First-principles data

At the rVV10 level, C6H2F4O2 [P21/c, monoclinic] shows a mean electron mass of 0.61 m_e.
According to AM05, LuZr4TiGe4 [P4/m, tetragonal] has an energy of formation of -0.8 eV/atom.